According to transition-state theory with Eckart tunneling on PBE0-D3(BJ)//ωB97X-D3(BJ) (ωB97X-V for some structures), the gas-phase ligand exchange Ru(acac)2(CO)2 + BH3 → RuH(acac)(CO)2 + BH2OC(CH3)(CHC(CH3)(O)) (acac: acetylacetonate) (remark: not checked against measurements; overstated, as the saddle lies below the reactants) has a log10(k$_∞$/cm³ molecule⁻¹ s⁻¹) at 100 °C of -10.8, a log10(k$_∞$/cm³ molecule⁻¹ s⁻¹) at 200 °C of -11.4, a log10(k$_∞$/cm³ molecule⁻¹ s⁻¹) at 300 °C of -11.8 and a log10(k$_∞$/cm³ molecule⁻¹ s⁻¹) at 400 °C of -12.0. According to transition-state theory with Eckart tunneling on ωB97M-V//ωB97X-D3(BJ), the gas-phase silylation ScCp2Cl + Si2H6 → Sc(SiH3)Cp2 + SiH3Cl (remark: not checked against measurements) has a log10(k$_∞$/cm³ molecule⁻¹ s⁻¹) at 100 °C of -30.9, a log10(k$_∞$/cm³ molecule⁻¹ s⁻¹) at 200 °C of -27.8, a log10(k$_∞$/cm³ molecule⁻¹ s⁻¹) at 300 °C of -25.7 and a log10(k$_∞$/cm³ molecule⁻¹ s⁻¹) at 400 °C of -24.2. At the transition-state theory with Eckart tunneling on r2SCAN-D4//ωB97X-D3(BJ) level, the gas-phase ligand exchange MoO2(acac)2 + Al(CH3)3 → MoO2(acac)(CH3) + Al(acac)(CH3)2 (acac: acetylacetonate) (remark: not checked against measurements; overstated, as the saddle lies below the reactants) shows a log10(k$_∞$/cm³ molecule⁻¹ s⁻¹) at 100 °C of -14.8, a log10(k$_∞$/cm³ molecule⁻¹ s⁻¹) at 200 °C of -15.1, a log10(k$_∞$/cm³ molecule⁻¹ s⁻¹) at 300 °C of -15.2 and a log10(k$_∞$/cm³ molecule⁻¹ s⁻¹) at 400 °C of -15.3. At the transition-state theory with Eckart tunneling on PW6B95-D3(BJ)//ωB97X-D3(BJ) level, the gas-phase proton-transfer reaction Ti(OH)$_3$I + H$_2$O → Ti(OH)$_4$ + HI (remark: the same calculation in ωB97M-V missed its lab check on rates) shows a log10(k$_∞$/cm³ molecule⁻¹ s⁻¹) at 100 °C of -16.3, a log10(k$_∞$/cm³ molecule⁻¹ s⁻¹) at 200 °C of -15.8, a log10(k$_∞$/cm³ molecule⁻¹ s⁻¹) at 300 °C of -15.4 and a log10(k$_∞$/cm³ molecule⁻¹ s⁻¹) at 400 °C of -15.1.